First-principles data

When Ti substituting for Hf (site 3 of 3) in hafnium nitride Hf5N2 [P-1] (site fraction 1/20) is calculated with r2SCAN+D3(BJ)-ATM+SOC, the density of states N(E) averaged over approximately EF ± 0.4 eV is 0.527 states/eV per atom.